Calculated properties

* orthorhombic magnesium rhodium germanide Mg₂Rh₂Ge (Immm, orthorhombic): r2SCAN CIELAB lightness 74, a* (CIELAB colour) 3, b* (CIELAB color) 1, CIELAB chroma 3
* tetragonal lanthanum platinum arsenide La₅Pt₂As (I4/mcm, tetragonal): r2SCAN unscreened Drude plasma energy 2.16 eV, minimum principal-axis bare plasma energy ħω_p,min 1.44 eV, lowest plasmon energy 10.94 eV, −Re(ε)/Im(ε) at a wavelength of 633 nm 0.50, αs (opaque sample) 42 %, light transmittance τv of a 10 nm layer 43 %